Computed values

Q: What does DFT-LDA give for NTi?
A: The mean density of states in a window of roughly ±0.2 eV centred on EF is 0.396 states/eV per atom, the average vF is 7.389 10⁵ m/s, the Voigt–Reuss–Hill shear modulus is 211.8 GPa, the aggregate Young's modulus Y (VRH) is 521.7 GPa, the c11 is 695.7 GPa and the c12 is 138.4 GPa.
As measured, NTi (Fm-3m) has a shear modulus of 173 GPa (Brillouin scattering), a Young's modulus of 343 GPa, a C11 of 625 GPa (cubic) and a C12 of 165 GPa (cubic).

Task: estimate the r2SCAN+rVV10 result for WC-type CTa.
Answer: mean density of states in a window of roughly ±0.2 eV centred on EF 0.803 states/eV per atom and average vF 3.767 10⁵ m/s

Task: estimate the revTPSS result for FeMnNi6 in P4/mmm.
Answer: mean density of states in a window of roughly ±0.2 eV centred on EF 0.629 states/eV per atom, spin polarization ratio near the Fermi energy -40.19 % and maximum atom-resolved spin moment 3.389 Bohr magnetons

Q: What does DFT-LDA give for Al2Ir in P4/mmm (+3% (001) biaxial strain)?
A: The mean density of states in a window of roughly ±0.2 eV centred on EF is 0.359 states/eV per atom and the average vF is 7.674 10⁵ m/s.

Task: estimate the r2SCAN meta-GGA result for As2PTlZn3 in P-6m2 (-0.5% (0001) biaxial strain).
Answer: mean density of states in a window of roughly ±0.2 eV centred on EF 0.399 states/eV per atom, E_strain 0.484 meV/atom and direction-averaged in-plane stress σip (positive for tension) -0.721 GPa

Task: estimate the DFT-LDA result for ZrTiSe4 in P2/m (+1% biaxial strain in the (100) plane, other dimensions held) (remark: doubtful).
Answer: mean density of states in a window of roughly ±0.2 eV centred on EF 0.213 states/eV per atom

Task: estimate the rVV10 result for TaReS4 in P-6m2.
Answer: mean density of states in a window of roughly ±0.2 eV centred on EF 0.699 states/eV per atom, spin polarization ratio near the Fermi energy 6.76 % and maximum atom-resolved spin moment 0.267 Bohr magnetons

Task: estimate the GGA-PBE result for Pt2Ir2GeSi3 in Pm (on the lattice of Pt2Ni2GeSi3).
Answer: mean density of states in a window of roughly ±0.2 eV centred on EF 0.158 states/eV per atom